monoclinic Li3BO3 (space group P2_1/c, No. 14) by r²SCAN+rVV10 => modulus of elasticity in shear 45.6 GPa, modulus of elasticity 116 GPa
orthorhombic NiFeAs2 (space group Pmc2_1, No. 26), nonmagnetic calculation by DFT-r2SCAN => modulus of elasticity in shear 80 GPa, modulus of elasticity 205 GPa
β′-RuTa by DFT-r2SCAN => modulus of elasticity in shear 80 GPa, modulus of elasticity 218 GPa [experiment: Young's modulus 250 GPa (L1_0)]
rhombohedral CeSrN2 (space group R-3m, No. 166) by DFT-PBE => modulus of elasticity in shear 59.8 GPa, modulus of elasticity 153 GPa
tetragonal Al3GaBa2Si4 (space group P-4m2, No. 115) by DFT-r2SCAN => modulus of elasticity in shear 20 GPa, modulus of elasticity 53 GPa
cubic Ru3TaC (space group Pm-3m, No. 221) by DFT-r2SCAN => modulus of elasticity in shear 157.9 GPa, modulus of elasticity 405 GPa
tetragonal ZnPt2Ti (space group I4/mmm, No. 139) by DFT-r2SCAN => modulus of elasticity in shear 85 GPa, modulus of elasticity 225 GPa
trigonal Hf2CH (space group P3m1, No. 156) by DFT-r2SCAN => modulus of elasticity in shear 118 GPa, modulus of elasticity 291 GPa
CsAlSiO4 (space group C2/m) by r²SCAN+rVV10 => modulus of elasticity in shear 40 GPa, modulus of elasticity 98 GPa
cubic Al4Pd3Ni (space group Im-3m, No. 229) by DFT-PBE => modulus of elasticity in shear 49.7 GPa, modulus of elasticity 135 GPa
hexagonal TlPtTm (space group P-62m, No. 189) by DFT-PBE => modulus of elasticity in shear 30.4 GPa, modulus of elasticity 83 GPa
rhombohedral Ag4RbSb2 (space group R-3m, No. 166) by DFT-r2SCAN => modulus of elasticity in shear 14 GPa, modulus of elasticity 38 GPa